Q: What does PBEsol+SOC give for TaCo2Al (space group #225)?
A: The theoretical E_gap is 0.00 eV.

Q: What does DFT (r2SCAN) give for PbZn4Te5 (space group #166) (at 3 gigapascals)?
A: The theoretical E_gap is 0.00 eV.